Calculated properties

According to DD-PBE0 on HSE06 geometries, a complex of N at the O position and Al at the Hf position in monoclinic HfO₂ (charge +1, spin 1/2, on the O site with 3 Hf at a mean 2.08 Å, about C1 symmetry, nucleus: Hf with 7 O at 2.03 to 2.27 Å, 4.38 Å from the atom with the most spin) (remark: this charge is never the stable one; the isotropic part lacks core polarization) has a ¹⁷⁷Hf isotropic hyperfine parameter a_iso of 3.94 MHz and an axial part (A∥ − A_iso)/2 of the ¹⁷⁷Hf hyperfine tensor of 0.40 MHz.